Simulation summary

Fe3Ir4Ni2Si3 (space group P-3m1)
functional: DFT (PBE)
E_f: -0.27 eV/atom

GdHf2Al2 (space group P42/mnm)
functional: PBE+U
E_f: -0.25 eV/atom

TaNbN (space group P31m)
functional: DFT (PBEsol)
E_f: -1.09 eV/atom

Al3P2As (space group P-3m1)
functional: r2SCAN+D3(BJ)
remark: doubtful: it includes the strain energy of another functional's geometry
E_f: -0.36 eV/atom

MgCd2SSe2 (space group P-3m1)
functional: DFT (LDA)
E_f: -0.77 eV/atom

LiTiC2O6 (space group R32)
functional: DFT (LDA)
remark: doubtful: it includes the strain energy of another functional's geometry
E_f: -2.12 eV/atom

Pd2FeNiO4 (space group C2/m)
functional: DFT (PBE)
E_f: -0.80 eV/atom

ScTaBi2Cl2 (space group P2/m)
functional: r2SCAN+D3(BJ)
E_f: -0.70 eV/atom

LuNbO4 (space group P-4m2)
functional: WC
remark: doubtful: it includes the strain energy of another functional's geometry
E_f: -3.12 eV/atom

Bi5AsSe4Te5 (space group P3m1)
functional: PBEsol+D3(BJ)
remark: doubtful: it includes the strain energy of another functional's geometry
E_f: -0.19 eV/atom

NiZr2O5 (space group Cmcm)
functional: PBE+U
E_f: -3.18 eV/atom

K2CuAsCl6 (space group Fm-3m)
functional: revPBE
remark: doubtful: it includes the strain energy of another functional's geometry
E_f: -1.05 eV/atom

ScNbO4 (space group P-4m2)
functional: DFT (PBE)
E_f: -2.96 eV/atom

Pb2SbBr (space group P3m1)
functional: DFT (PBEsol)
E_f: -0.34 eV/atom

GaBNAs (space group P3m1)
functional: r2SCAN+rVV10
E_f: -0.33 eV/atom

AgPtCu6 (space group P-6m2)
functional: DFT (PBE)
E_f: -0.03 eV/atom